{"compound": "Ta3Hg2C2", "space_group": "R-3m, #166", "method": "PBEsol", "net magnetization [Bohr magnetons per atom]": 0.0}
{"compound": "Ni4GeB", "space_group": "Pnma", "method": "r²SCAN", "net magnetization [Bohr magnetons per atom]": 0.0}
{"compound": "KCu3O4", "space_group": "P4/mmm, #123", "method": "r²SCAN", "net magnetization [Bohr magnetons per atom]": 0.0}
{"compound": "K2WO(O2)F4", "space_group": "Cmc21, #36", "method": "r2SCAN+rVV10", "net magnetization [Bohr magnetons per atom]": 0.0}
{"compound": "behierite (TaBO4)", "method": "HSE06", "net magnetization [Bohr magnetons per atom]": 0.0}
{"compound": "ZrMnGe", "space_group": "P-62m", "method": "r²SCAN", "net magnetization [Bohr magnetons per atom]": 1.0}
{"compound": "Zn4PoSe3", "space_group": "I-42m", "method": "r²SCAN", "net magnetization [Bohr magnetons per atom]": 0.0}
{"compound": "CsRbSc2O4", "space_group": "Pc", "method": "r2SCAN+rVV10", "net magnetization [Bohr magnetons per atom]": 0.0}
{"compound": "Y4ON3", "space_group": "Pm-3m, #221", "method": "r²SCAN", "net magnetization [Bohr magnetons per atom]": 0.0}
{"compound": "NaLa2Lu3", "space_group": "P-3m1, #164", "method": "PBEsol", "net magnetization [Bohr magnetons per atom]": 0.0}
{"compound": "MoCo2Zn", "space_group": "Fm-3m", "method": "r²SCAN", "net magnetization [Bohr magnetons per atom]": 0.5}
{"compound": "Cu4URuV6O24", "space_group": "P21/c, #14", "method": "r2SCAN+U+rVV10", "net magnetization [Bohr magnetons per atom]": 0.0}
{"compound": "Sr16Co7PdMo8O48", "space_group": "P-1", "method": "r2SCAN+U", "net magnetization [Bohr magnetons per atom]": 0.3}
{"compound": "Al5As3S3", "space_group": "I212121, #24", "method": "r2SCAN+rVV10", "net magnetization [Bohr magnetons per atom]": 0.0}
{"compound": "Co5NiPt2", "space_group": "P2/m, #10", "method": "r²SCAN", "remark": "the magnetic order is undecided", "net magnetization [Bohr magnetons per atom]": 1.4}
{"compound": "RbCu16Hg7Ge7PS32", "space_group": "P-42m", "method": "r2SCANh", "net magnetization [Bohr magnetons per atom]": 0.0}
{"compound": "BaPd4AlSi2", "space_group": "P4/mmm, #123", "method": "r²SCAN", "net magnetization [Bohr magnetons per atom]": 0.0}
{"compound": "Sn2GeO6", "space_group": "P-421m", "method": "HSE06", "net magnetization [Bohr magnetons per atom]": 0.0}
{"compound": "ordered ZnSn0.0625Si0.9375N2", "space_group": "P1, #1", "method": "r2SCANh", "net magnetization [Bohr magnetons per atom]": 0.0}
{"compound": "LiMnCrO4", "space_group": "P4122, #91", "method": "r2SCANh", "net magnetization [Bohr magnetons per atom]": 0.0}
{"compound": "Ba2MgNb4O9", "space_group": "P4/mmm, #123", "method": "r²SCAN", "net magnetization [Bohr magnetons per atom]": 0.0}
{"compound": "LuScO3", "space_group": "P63cm, #185", "method": "r2SCAN0", "net magnetization [Bohr magnetons per atom]": 0.0}
{"compound": "Li4Sr3Si2N6", "space_group": "C2/m, #12", "method": "PBE0", "net magnetization [Bohr magnetons per atom]": 0.0}
{"compound": "Rb2CuAs", "space_group": "Cmcm, #63", "method": "r2SCAN+rVV10", "net magnetization [Bohr magnetons per atom]": 0.0}